Computed values

ordered InP$_{0.5}$As$_{0.25}$Sb$_{0.25}$ (space group Cm) was studied in PET-OMAD-S (machine-learned potential), where its bulk modulus equals 54 GPa. Within GFN1-xTB (tight binding), Al3InP2As2 (space group Pm) is found to have a volume of 22.5 Å³ per atom. TaNbO3 (space group Cm) was studied in PBEsol, where its mean distance from Nb to its 6 nearest neighbours equals 2.148 Å. ordered Cd$_{0.2}$Zn$_{0.8}$Te (space group Cm) was studied in PBEsol, where its calculated widest gap near the Fermi level equals 0.894 eV and its calculated gap between filled and empty levels equals 0.894 eV. Within PBE, MgHg$_{2}$Zn$_{3}$S$_{6}$ (space group Cm) is found to have a lattice constant a of 20.82 Å, a lattice constant b of 3.983 Å and a lattice constant c of 6.565 Å. Within HSE06@PBE, the (11-20) surface of InAlN2 (space group R3m) (5.0 Å film) is found to have a calculated band gap of 1.57 eV. In the lab, Al0.5In0.5N (alloy, wurtzite, P63mc) shows an optical gap of 2.56 eV (film, sputtered on sapphire, degenerate n-type 10^20-10^21 cm-3, Burstein-Moss shifted). Zr$_{2}$Ag (space group I4/mmm) was studied in PW91 (remark: doubtful: it includes the strain energy of another functional's geometry), where its formation energy equals -0.11 eV per atom. Within PBE, a neutral P vacancy (site 5 of 6) in In3Ga2AlP6 (space group P3m1) (36-atom cell) (remark: doubtful: the moment doesn't fit the electron count, so bands are partly filled on this k-mesh) is found to have a net spin moment of the cell of 0.863 μB and a largest spin moment on one atom of 0.211 μB.